DFT results

When rhombohedral zirconium monofluoride [#166] is calculated with PBE+D3(BJ), the density is 5.522 g/cm³, the mean distance to the nearest neighbour is 2.281 Å, the lattice constant a is 3.260 Å, the lattice constant c is 21.60 Å and the mean distance from the F site to its 3 nearest neighbours is 2.281 Å.
We ran DFT-PBEsol on LiMg14SbO16 [P4/mmm] and found that its density is 3.844 g/cm³, its mean distance to the nearest neighbour is 2.059 Å, its lattice constant a is 8.552 Å, its lattice constant c is 4.282 Å and its mean distance from the Sb site to its 6 nearest neighbours is 2.206 Å.
When tetragonal PbGe3 [#115] is calculated with DFT-PBEsol, the density is 6.540 g/cm³, the mean distance to the nearest neighbour is 2.557 Å, the lattice constant a is 4.219 Å, the lattice constant c is 6.064 Å and the mean distance from the Pb site to its 4 nearest neighbours is 2.687 Å.
We ran r2SCAN+D3(BJ) on tetragonal lithium fluoride [#139] and found that its density is 2.253 g/cm³, its mean distance to the nearest neighbour is 1.914 Å, its lattice constant a is 2.705 Å, its lattice constant c is 10.45 Å and its mean distance from the Li site to its first shell of neighbours is 1.914 Å. Experimentally, LiF (NaCl type, Fm-3m) has a density of 2.64 g/cm³.